Calculations on NaHgIn4 (Cmmm) with r²SCAN yield a shear modulus of 9 GPa and a Young's modulus of 25 GPa.